Simulation summary

r²SCAN run on InCrO₄F [C2/m, monoclinic], (001)-oriented surface, top layer F, then InO₂ finished: filled surface states above valence top = 0.14 eV, tensile surface stress averaged over directions = 0.1 N/m
DD-RSH-CAM run on ordered Mg₀.₁₂₅Zn₀.₈₇₅Se [F4̄3m, cubic], Zr substitutional on Mg (ZrMg) (remark: further charges may be stable) finished: transition level above valence band (+2/+1) = 1.62 eV, transition level below conduction band (+2/+1) = 1.54 eV, transition level above valence band (+1/0) = 2.67 eV, transition level below conduction band (+1/0) = 0.50 eV